formula; space group; case; functional; result
triclinic BaAl2SiSe6; P1; -; r2SCAN; "average high-frequency dielectric constant 5.450; mean long-wavelength refractive index 2.335"
trigonal ZrPt2S2Te4; P3m1; under biaxial strain of +1.5% in the (0001) plane; r2SCAN+rVV10+SOC; "electronic density of states near the Fermi level (within about 0.2 eV) 0.430 states/eV per atom; E_strained − E_unstrained 4.389 meV per atom; half-trace of the in-plane stress tensor (compression negative) 1.899 GPa"